DFT results

- Mo3Se4Te4Ti (P3m1, #156), neutral Te_Se (site 4 of 4), 36-atom cell, from the pure elements: SOGGA (remark: doubtful: it includes the strain energy of another functional's geometry) formation energy 0.54 eV
- Pb4Se2Sn3Te5 (Cm, #8), neutral V_Te (site 3 of 5), 42-atom cell, from the pure elements: GGA-PBEsol formation energy 2.19 eV
- Ag2BiF8Sr (P-1, #2), neutral Ag_i, 36-atom cell, from the pure elements: HSE (remark: doubtful: it includes the strain energy of another functional's geometry) formation energy -0.13 eV
- BaAu4In6 (P-6m2), neutral H interstitial, 33-atom cell, from the pure elements: HSE (remark: doubtful: it includes the strain energy of another functional's geometry) formation energy 0.59 eV
- GaIn8Mg6 (R-3, #148), neutral V_In (next to 1 Ga, 7 In and 5 Mg), 30-atom cell, from the pure elements: rVV10 (remark: doubtful: it includes the strain energy of another functional's geometry) formation energy 0.03 eV
- Mo4SSe5Te2 (P1, #1), neutral V_Mo (site 2 of 4), 24-atom cell, from the pure elements: r2SCAN+SOC (remark: doubtful: it includes the strain energy of another functional's geometry) formation energy 3.84 eV
- Hf3S5Se3Zr (P3m1, #156), neutral V_S (site 5 of 5), 36-atom cell, from the pure elements: GGA-PBEsol (remark: doubtful: it includes the strain energy of another functional's geometry) formation energy 3.88 eV
- CdIn4MgO8 (R3m, #160), neutral V_In (4-fold site), 28-atom cell, from the pure elements: PET-OMat-S (machine-learned potential) formation energy 7.35 eV
- Ge3SiC4 (Pm), neutral C-on-Ge antisite (1-fold site), 32-atom cell, from the pure elements: r²SCAN formation energy 0.91 eV
- HfInPd2 (P4/mmm, #123), neutral V_Hf, 32-atom cell, from the pure elements: r²SCAN formation energy 2.61 eV
- Cr3GaSe8Zn2 (R-3m, #166), neutral Ga_i, 28-atom cell, from the pure elements: vdW-DF2 (remark: not the ground state; doubtful: it includes the strain energy of another functional's geometry) formation energy 2.59 eV
- CdHgTe2 (P3_121, #152), neutral Cu_i, 36-atom cell, from the pure elements: rev-vdW-DF2 (remark: doubtful: it includes the strain energy of another functional's geometry) formation energy 0.91 eV
- Ca2Zn3InGa4 (P-4m2), neutral H interstitial, 30-atom cell, from the pure elements: GGA-PBEsol (remark: doubtful: it relaxed to a cell whose proportions differ from the given one's by over 8%) formation energy 0.24 eV
- Ag5MgSr (I-4m2, #119), neutral Sr_i, 28-atom cell, from the pure elements: HSE (remark: doubtful: it includes the strain energy of another functional's geometry) formation energy 4.36 eV
- Ge3SnTe4 (R3m, #160), neutral V_Ge, 32-atom cell, from the pure elements: HSE (remark: doubtful: it includes the strain energy of another functional's geometry) formation energy 0.54 eV
- Cu11LaNi (P-1, #2), neutral H_i, 26-atom cell, from the pure elements: r²SCAN formation energy 0.07 eV
- P4Ru6Y (P-6m2, #187), neutral V_P (9-fold site), 33-atom cell, from the pure elements: MS0 (remark: doubtful: it includes the strain energy of another functional's geometry) formation energy 5.48 eV
- Ag6InAl (R-3), neutral In interstitial, 32-atom cell, from the pure elements: r²SCAN formation energy 0.08 eV
- CaIrNi (C2/m, #12), neutral Ni_Ir, 36-atom cell, from the pure elements: r²SCAN formation energy 0.72 eV
- Ba2Cu2S5Th (C2/m, #12), neutral S_Cu, 30-atom cell, from the pure elements: HSE (remark: doubtful: it includes the strain energy of another functional's geometry) formation energy 2.21 eV
- Ag2HgS3SnTe (Cm, #8), neutral V_Sn, 32-atom cell, from the pure elements: GGA-PBEsol formation energy 2.32 eV
- C2LaRh (P4_1, #76), neutral Rh_i, 32-atom cell, from the pure elements: HSE (remark: doubtful: it includes the strain energy of another functional's geometry) formation energy 1.40 eV
- IrSr2Zn (R3m, #160), neutral Ir_Zn, 28-atom cell, from the pure elements: SG4 (remark: doubtful: it includes the strain energy of another functional's geometry) formation energy 0.40 eV
- AlSiY (I4_1md, #109), neutral Ar_i, 30-atom cell, from the pure elements: GGA-PBEsol formation energy 5.81 eV